{"compound": "monoclinic SrGeV2O8", "space_group": "C2/m", "method": "r2SCAN", "Sr-site V_zz [×10²¹ V/m²]": -9.55, "electric field gradient asymmetry η at the strontium nucleus": 0.44, "Sr NQCC (absolute value) [MHz]": 70.4, "frequency of the uppermost Sr NQR line [MHz]": 11.5, "Ge-site V_zz [×10²¹ V/m²]": -0.84, "electric field gradient asymmetry η at the germanium nucleus": 0.00}
{"compound": "tetragonal SrRhGe (strontium rhodium germanide)", "space_group": "P4/nmm", "method": "r2SCAN+rVV10", "Sr-site V_zz [×10²¹ V/m²]": -4.10, "electric field gradient asymmetry η at the strontium nucleus": 0.00, "Sr NQCC (absolute value) [MHz]": 30.2, "frequency of the uppermost Sr NQR line [MHz]": 5.04, "Rh-site V_zz [×10²¹ V/m²]": 0.66, "electric field gradient asymmetry η at the rhodium nucleus": 0.00}